First-principles data

crystal & space group & system & method & calculated E$_{g}$ (direct) [eV] \\
\hline
K$_{2}$RbBr$_{3}$ & P$\bar{3}$m1, #164 & on the lattice of RbK2I3 & evGW@r2SCAN & 7.643 \\
AgHBrI & Pm, #6 & - & DD-RSH-CAM & 4.114 \\
NaLiTeO4 & I-4 & - & B3LYP & 5.096 \\
BiInCs$_{2}$I$_{6}$ & R$\bar{3}$, #148 & - & r²SCAN & 0.865 \\
V$_{2}$LuLaO$_{8}$ & I$\bar{4}$m2, #119 & +1% biaxial strain in the (001) plane, other dimensions held & DD-r2SCANH & 5.579 \\
ordered In$_{0.5}$Ga$_{0.5}$S & R3m, #160 & -3% biaxial strain in the (0001) plane, other dimensions held & HSE06+D3(BJ) & 2.594 \\
MoO$_{2}$ & R3m, #160 & - & MS2 & 1.587 \\
MgB$_{2}$SiN$_{4}$ & I$\bar{4}$2m, #121 & - & HSE & 4.302 \\
ordered IrSbSe$_{0.75}$S$_{0.25}$ & R3, #146 & on the lattice of Ir4Bi4Se3S & HSE & 2.080 \\
Ca2MgO3 & Immm & - & rev-vdW-DF2 & 4.258 \\
SbSAt & P2$_{1}$/m, #11 & - & r²SCAN & 1.538 \\
Al$_{2}$InPAs$_{2}$ & I$\bar{4}$m2, #119 & -3% uniaxial strain along [110] & HSE & 1.985 \\